{"compound": "adsorbed CH4 on Al-terminated θ-CuAl2(001)", "method": "rev-vdW-DF2", "C-H bond length within the adsorbate [Å]": 1.10}